GeSi4 (Cm), -0.5% isotropic strain within the (100) plane; PET-OMat-S (machine-learned potential); strain energy per atom: 0.632 meV/atom; average in-plane stress (σxx + σyy)/2 (tensile > 0): -0.950 GPa
ScGaAlInO6 (R3); SevenNet-0 (machine-learned potential); E_form: -2.4 eV atom⁻¹